Calculated properties

At the GGA-PBEsol level, the band of the bend of OH bonded to Si (mixed with the Si-O stretch of OH bonded to Si; 3 modes per cell) at the reacting site after the step O-H* + O-HfCl3* → (O)2HfCl2* + HCl (earlier: HfCl4 binds at O-H and loses Cl as HCl) on amorphous SiO$_2$ with 4.1 OH/nm² (1.5 nm² per periodic cell) (remark: not checked against measurements; one small patch, and a learned potential made the glass; the product may have lower forms; less sure, as it couples to atoms that were held; rough, from few k-points) shows a total in-plane IR intensity per cell (both components added) of 1300 km/mol.
According to rev-vdW-DF2, the band of the bend of SiH bonded to three Si (4 modes per cell) at the reacting site before the step H* + H* → H2(g) (at the two atoms of one dimer (Si-H and Si-H)) on (2×1)-reconstructed Si(001) with all other surface sites left bare (2.4 nm² per periodic cell) (remark: not checked against measurements) has an IR intensity per cell with the field normal to the surface of 0.2 km/mol.
At the GGA-PBEsol level, the band of the antisymmetric Si-N stretch of NH bonded to two Si (one mode per cell) at the reacting site before the step N-H* + Hf(OMe)4 → N-Hf(OMe)3* + MeOH on β-Si$_3$N$_4$(0001) surface terminated with 6.0 NH$_2$ and 6.0 NH per nm² (1.5 nm² per periodic cell) (remark: not checked against measurements; less sure, as it couples to atoms that were held) shows an IR intensity per cell with the field normal to the surface of 1.5 km/mol.